Computed values

[LC-ωPBE-D3(BJ)/SMD//B3LYP-D4 with no outer waters] aqueous conversion of [Ce(C2H5NO2)(OH)(H2O)5]³⁺ (distorted dodecahedral, singlet, ligand bound by 2 carboxyl O, protonated at amine N) to [Ce(C2H5NO2)(OH)(H2O)6]³⁺ (dodecahedral, singlet, ligand bound by 1 carboxyl O, protonated at amine N), balanced by liquid water; ligand, in any protonation state: glycinate (remark: not checked against measurements): ΔG°(25 °C) = 10.3 kJ/mol
[PBEsol ΔSCF on r²SCAN+rVV10 geometries] InGaZnO₄ (amorphous, bare surface), C atom (in C6H16NSi; bonded to 3 H and C; one of 4 alike) of reacted SiH3(NiPr2) (split into C6H16NSi (on Ga and O) and H (on Zn)), coverage 0.86 per nm² (remark: its lab check passed, but had no case like this; one small patch, and a learned potential made the glass; other products may be lower): C 1s BE (vs. E_vac of the adsorbate-free surface, one-point calibration to experiment) = 290.70 eV
[r²SCAN+rVV10] amorphous SiOCN with 11 at.% H (Si₄₀O₄₀N₁₈C₁₀H₁₄ model), reaction Si-C + H2 → Si-H + H-C of one molecule with one Si-C bond, at one 1.84 Å bond picked as typical, with the attacked Si bonded to 1 O, 2 N and 1 C, and the leaving C to 2 H and 2 Si at angles of 106°, 113° and 114° to the bond, with the molecule beside it, before it reacts (remark: the glass is a bond-switching model): distance of the departing carbon atom from the attacked silicon atom = 1.84 angstrom, Si(attacked)–H(attacking, from the molecule) distance = 5.56 angstrom, distance between the attacking H of the molecule and the transferred H = 0.75 angstrom, distance between the leaving C and the transferred H = 5.42 angstrom
[scalar-relativistic MP2] an isolated pair of neutral Be and Pt atoms, lowest electronic state found, relative to the separate atoms (remark: not checked against measurements): pair interaction energy at an interatomic distance of 0.15 Å = 9049.0 eV, pair interaction energy at an interatomic distance of 0.2 Å = 4991.8 eV, pair interaction energy at an interatomic distance of 0.25 Å = 3056.0 eV, pair interaction energy at an interatomic distance of 0.3 Å = 2006.7 eV, pair interaction energy at an interatomic distance of 0.35 Å = 1367.6 eV, pair interaction energy at an interatomic distance of 0.4 Å = 954.0 eV
[rev-vdW-DF2 with spin-orbit coupling] a parallel bilayer of BN in Ab Bc stacking, at -1% biaxial strain, sites lettered from the bottom, anions in capitals (remark: not checked against measurements): average electrostatic potential at the top-layer atoms relative to the bottom-layer atoms = 123.3 mV
[scalar-relativistic r²SCAN] single gas-phase pair of neutral V and Mn atoms, lowest electronic state found, classical scattering by the repulsive part of the potential, V striking Mn at rest, by laboratory energy (remark: not checked against measurements): nuclear stopping cross section per target atom at a projectile energy of 193 eV = 264 eV Å², nuclear stopping cross section per target atom at a projectile energy of 578 eV = 506 eV Å², nuclear stopping cross section per target atom at a projectile energy of 1927 eV = 950 eV Å², nuclear stopping cross section per target atom at a projectile energy of 5782 eV = 1440 eV Å²
[HSE06 (partly with r²SCAN force constants) + T-matrix and Boltzmann transport] alpha-aluminium oxide (space group R-3c, no. 167), tungsten substituting for aluminum, charge +3, no free-carrier scattering, 1e20 defects/cm³, averaged over directions (remark: the same calculation in r2SCAN missed its lab check on dopants that give free carriers; the defect's scattering is probably a little low): lattice thermal conductivity κ_L at 200 K = 32.7 W/m-K, lattice thermal conductivity κ_L at 400 K = 17.7 W/m-K, lattice thermal conductivity κ_L at 600 K = 12.7 W/m-K
[DFT-r2SCAN] amorphous indium gallium zinc oxide with an atomic ratio of In:Ga:Zn = 4:2:3, O atom (bonded to 2 In, 1 Ga and 1 Zn; 2.75 Å from the defect) at interstitial H (charge +1; as a hydroxyl; nearest metals In at 2.6 Å, In at 2.6 Å, In at 2.7 Å, Ga at 2.8 Å and In at 3.0 Å) (remark: such values missed their lab check; a learned potential made the glass; the sign means little, as η is near 1): oxygen-17 quadrupolar coupling C_Q = -2.46 MHz, η_Q = 0.90
[RPBE//rev-vdW-DF2] NO* on the Ni-terminated δ-Ni₂Si(100) surface (axes b < a < c) (remark: the same calculation in rev-vdW-DF2 missed its lab check on binding energies): harmonic Gibbs free energy of adsorption at 10 Pa and 200 °C = -0.61 eV, harmonic Gibbs free energy of adsorption at 10 Pa and 300 °C = -0.38 eV, harmonic Gibbs free energy of adsorption at 10 Pa and 400 °C = -0.15 eV
[CCSD(T)//ωB97X-D3(BJ)] TaO₂ + I channel of gas-phase TaO₂I dissociation (remark: not checked against measurements): bond dissociation energy D_0 = 3.15 eV
[r²SCAN+rVV10] Mo(NMe2)4 adsorbed on diamond(100)-(2×1), with one H on each dimer atom, coverage 0.99 per nm², intact: nearest nonbonded approach of adsorbate C to surface H = 2.62 angstrom
[DFT-r2SCAN] CuAl2 (space group I4/mcm), N-O pair (interstitial N and interstitial O), θ phase structure, 96-site supercell, 4.93 Å apart, sharing no host neighbours, N beside 4 Al, O beside 4 Al: excess relaxation volume of the pair over the two separated defects combined = 0.6 Å3, maximum displacement d_max of the host atoms = 0.22 angstrom, N Bader charge = -2.42 e, minimum N-Al distance = 1.86 angstrom, O Bader charge = -1.83 e, minimum O-Al distance = 1.92 angstrom
[r²SCAN+rVV10] wurtzite Al0.67Sc0.33N with Ge on 6.25% of the cation sites and compensating vacancies on 2.08% of the cation sites, stress-free, one quasi-random Al28Sc16Ge3N48 cell, uniform polarization reversal through the layered hexagonal structure: cell volume per cation at the saddle point = 22.07 Å3, c/a (TS) = 1.275, calculated bandgap energy (at the transition state) = 2.38 eV
[ωB97X-D3(BJ)] gaseous NbO(OMe)⁺, doublet, cation of: methoxooxoniobium: minimum Nb–O distance between central atom and ligand = 1.657 angstrom, center-to-ligand d_max(Nb–O) = 1.806 angstrom, ∠O–Nb–O = 107 deg
[rev-vdW-DF2//r²SCAN+rVV10] Si₀.₅Ge₀.₅(100) 2×1 with a single H bonded to each dimer atom, etch step (*Ge)2(*GeH)SiF + HF(g) + H2O(g) → (*Ge)2SiF2 + *GeH2 + H2O(g) (HF breaking the Si-Ge dimer bond, with H2O as the proton's relay), at a site where one Si atom starts bonded to F at 1.61, Ge at 2.38, Ge at 2.39, Ge at 2.45 Å, 1.22 nm² cell (remark: r2SCAN+rVV10 missed its lab check on barriers; a higher saddle may lie on the way; a lower path may exist; one random arrangement of the alloy; the saddle covers only a later part of the step; the saddle covers only part of the step): reverse barrier height referenced to the adsorbed products = 1.53 eV
[rev-vdW-DF2] BH₂N(C(CH₃)(NCH₃))(CH₃)* → BHN(C(CH₃)(NCH₃))(CH₃)* + H* on the Ru(0001) surface: stretched B-H bond length in the TS geometry (bond breaking) = 2.02 angstrom, modulus of the imaginary harmonic frequency of the transition structure on a rigid slab = 378 cm⁻¹, Bader charge on the adsorbate in the transition state (net) = -0.52 e, ΔZPE‡ (forward) = -0.09 eV